Simulation summary

formula  symmetry  case  theory  remark  specific surface energy [J/m^2]
rhombohedral ScNbC2  R-3m  (11-20) slab, 9.6 Å film  DFT-PBE  -  2.85
CdZnTe2  P3m1  (11-20) surface, 4.5 Å film  DFT-PBE  -  0.14
hexagonal HfZrN2  P-6m2  (11-20) slab, 4.7 Å film  DFT-PBE  doubtful: it includes the strain energy of another functional's geometry  2.55
monoclinic CsSbO2  C2/c  (001) slab, 4.7 Å film  BLYP+D3  -  0.34
tetragonal GaAl2PAs2  I-4m2  (100) slab, 6.0 Å film  DFT-PBE  -  0.76
MgHgS2  R3m  (11-20) surface, 8.1 Å film  DFT (LDA)  -  0.51
rhombohedral Sr2N  R-3m  (11-20) slab, 9.5 Å film  DFT (LDA)  doubtful: it includes the strain energy of another functional's geometry  0.70
cubic CrSi  P2_13  (001) slab, 4.5 Å film  SevenNet-0 (machine-learned potential)  -  1.70